Crystal	Case	Method	Remark	²⁹Si isotropic hf coupling (A_xx + A_yy + A_zz)/3 [MHz]	b(²⁹Si) (A∥ = a + 2b) [MHz]
Si-I	substitutional zinc dopant, charge -1, spin 1/2, about Cs symmetry, nucleus: Si with 4 Si at 2.35 to 2.36 Å, 3.8 Å from the atom with the most spin	r2SCAN on HSE06 geometries	the isotropic part lacks core polarization	-16.4	-4.28